Simulation summary

Compound; Case; Functional; Remark; Result
bare tungsten(110); "reaction Hf(NMe2)4 → C8H23HfN4* + H* (by C-H scission; Hf(NMe2)4 = tetrakis(dimethylamido)hafnium) at a full inhibitor layer of 1-hexene (bound by BuCHCH2 → C6H11* + ½ H2; 3.4 per nm²), less one molecule per cell,, 10 Pa gas pressure, 1.48 nm² cell"; transition-state theory on optB88-vdW//r2SCAN+rVV10; "not checked against measurements; with estimated vibrations"; "activation energy for reaction out of the adsorbed state from the Arrhenius equation at 250 °C 0.88 eV; log10 of the rate constant from the adsorbed state in s⁻¹ at 250 °C 0.1; log10 of the reverse rate constant in s⁻¹ at 250 °C 6.3; log10 of the reaction probability at 250 °C -9.0"
bare NiAl(110); "reaction [C4H9S]* + HfCl4 → Cl* + [C4H9S]HfCl3 at a full inhibitor layer of butanethiol (bound by BuSH → C4H9S* + ½ H2; 6.5 per nm²), 0.92 nm² cell"; r2SCAN+rVV10; "an inhibitor lifts off the surface, over an unknown barrier; an unconfirmed saddle"; "interatomic distance between the reacting hafnium and sulfur atoms at the transition state 2.37 angstrom; interatomic distance between the reacting hafnium and chlorine atoms at the transition state 4.00 angstrom; interatomic distance between the reacting chlorine and aluminum atoms at the transition state 5.84 angstrom"
non-crystalline HfO2 with 6.7 surface OH groups per square nanometer; reaction O-H* + MoCp2H2 → O-MoH2(C5H5)* + CpH (MoCp2H2 = bis(cyclopentadienyl)dihydridomolybdenum), 10 Pa gas pressure, 1.19 nm² cell; transition-state theory on r2SCAN+rVV10; "this method missed its lab check on sticking probabilities; one patch of a glass that a learned potential made"; "log10 of the forward prefactor in s⁻¹ at 250 °C, with the adsorbed state as the initial state 12.2; log10 of the rate constant from the adsorbed state in s⁻¹ at 250 °C -7.7"
bare rhodium(111); "reaction MoO2Cl2 → MoOCl2* + O* at a full inhibitor layer of butanethiol (bound by BuSH → C4H9S* + ½ H2; 7.0 per nm²), less one molecule per cell,, in-plane cell area 0.99 nm²"; optB88-vdW//r2SCAN+rVV10; "not checked against measurements; its electronic state is in doubt; r2SCAN+rVV10's magnetism here may be an artefact; the reference layer relaxed to a lower form"; final-state energy with products adsorbed, relative to reactants at infinite separation 0.96 eV
clean, unfunctionalized surface of amorphous Al2O3; bis(cyclopentadienyl)ruthenium adsorbed, in-plane cell area 1.11 nm²; transition-state theory on ωB97M-V//r2SCAN+rVV10; "not checked against measurements; includes a rearrangement of the surface; one patch of a glass that a learned potential made"; "Arrhenius activation energy for molecular desorption (250 °C) 1.17 eV; log10 of the rate coefficient for molecular desorption in s⁻¹ at 150 °C 3.2; log10 of the rate coefficient for molecular desorption in s⁻¹ at 250 °C 5.9; log10 of the rate coefficient for molecular desorption in s⁻¹ at 350 °C 7.7; log10 of the rate coefficient for molecular desorption in s⁻¹ at 450 °C 9.0"
bare ruthenium(0001); "reaction [C5H14NSi]* + HfCp(NMe2)3 → NMe2* + [C5H14NSi]Hf(C5H5)(NMe2)2* (HfCp(NMe2)3 = (cyclopentadienyl)tris(dimethylamido)hafnium) at a full inhibitor layer of (dimethylamino)trimethylsilane (bound by SiMe3(NMe2) → SiC5H14N* + ½ H2; 1.9 per nm²), in-plane cell area 1.57 nm²"; optB88-vdW//r2SCAN+rVV10; "not checked against measurements; from a constrained structure, not a true saddle"; energy barrier with respect to the adsorbed state 3.18 eV
Si(110) slab with one H adsorbed on each Si atom of the top layer; reaction Si3H8 → SiH(SiH3)2* + H* (opening one of the surface's Si-Si bonds), in-plane cell area 1.25 nm²; ωB97M-V//r2SCAN+rVV10 with a CCSD(T) cluster correction; not checked against measurements; final-state energy with products adsorbed, relative to reactants at infinite separation 0.61 eV
amorphous Si3N4 with 4.3 NH2 and 4.3 NH per nm²; reaction CCTBA → Co2(CO)5(C6H10)* + CO (CCTBA = dicobalt hexacarbonyl tert-butylacetylene), 1.16 nm² cell, gas at 10 Pa; transition-state theory on r2SCAN+rVV10; "not checked against measurements; a lower, reacted state exists; its edge-sharing tetrahedra may be unusually reactive; one patch of a glass that a learned potential made; the reference surface relaxed to a lower form; the slab has a lower form"; "−k_B d ln k_des/d(1/T) of the gaseous product at 250 °C 0.16 eV; lg(A/s⁻¹), desorption of the gaseous product, T = 250 °C 14.0; log10 of the first-order rate constant for desorption of the gaseous product in s⁻¹ at 250 °C 12.5"
Mo(110)-(2×1)-O (0.5 ML, threefold hollow sites); reaction RuCp2 → Ru(C5H5)* + C5H5* (RuCp2 = bis(cyclopentadienyl)ruthenium), in-plane cell area 1.12 nm²; optB88-vdW//r2SCAN+rVV10; not checked against measurements; final-state energy with products adsorbed, relative to reactants at infinite separation -1.08 eV
bare TiN(100); "GaCl3 adsorbed on a full inhibitor layer of aniline (bound by aniline → C6H6N* + ½ H2; 4.5 per nm²), 1.78 nm² cell, gas at 10 Pa"; transition-state theory on rev-vdW-DF2//r2SCAN+rVV10; "not checked against measurements; its electronic state is in doubt; with estimated vibrations"; log10 θ_mol,eq (fractional, non-reactive) at 250 °C -6.3
bare Cu(111); "reaction [C2H5O]* + Hf(NMe2)4 → NMe2* + [C2H5O]Hf(NMe2)3 (Hf(NMe2)4 = tetrakis(dimethylamido)hafnium) at a full inhibitor layer of ethanol (bound by EtOH → C2H5O* + ½ H2; 4.7 per nm²), 1.48 nm² cell"; rev-vdW-DF2//r2SCAN+rVV10; "not checked against measurements; from a constrained structure, not a true saddle; the top may be a constrained point on the way into the layer"; transition-state energy referenced to the reactants at infinite separation 0.25 eV
α-cristobalite SiO2(101) slab terminated with chlorine at 4.9 atoms/nm²; RuO4 adsorbed, 10 Pa gas pressure, 1.63 nm² cell; transition-state theory on r2SCAN+rVV10; not checked against measurements; log10 θ_mol,eq (fractional, non-reactive) at 250 °C -8.1